DFT results

Q: What does PBEsol give for the neutral V$_{O}$ defect (site 2 of 6) in Hf$_2$ZrNbO$_8$ in Amm2 (24-atom supercell)?
A: The largest atomic shift in the host crystal is 0.283 Å.

Q: What does PBEsol give for the neutral V$_{Si}$ defect in Zr$_2$CSi in Pmc2$_1$ (32-atom supercell)?
A: The largest atomic shift in the host crystal is 0.182 Å.

Q: What does PBEsol give for the neutral C$_{i}$ defect in HfZrTiN$_3$ in P3m1 (24-atom supercell)?
A: The largest atomic shift in the host crystal is 1.282 Å.

Q: What does PBE give for the neutral Cd$_{i}$ defect in zinc-blende cadmium(II) telluride (32-atom supercell)?
A: The largest atomic shift in the host crystal is 0.097 Å.

Task: estimate the PBEsol result for the neutral Cu$_{i}$ defect in In$_5$P$_4$As in Cm (30-atom supercell).
Answer: largest atomic shift in the host crystal 0.095 Å

Q: What does PBE+D3(BJ) give for a neutral S interstitial in Sn2S3Se in P3m1 (under +1% of biaxial strain in the (0001) plane, 24-atom cell)?
A: The largest atomic shift in the host crystal is 1.205 Å.

Task: estimate the r2SCAN result for a neutral Li interstitial in α-Ga2O3 in R-3c (40-atom cell).
Answer: largest atomic shift in the host crystal 0.273 Å

Q: What does r2SCAN give for the neutral H$_{i}$ defect in alpha-titanium (36-atom supercell)?
A: The largest atomic shift in the host crystal is 0.039 Å.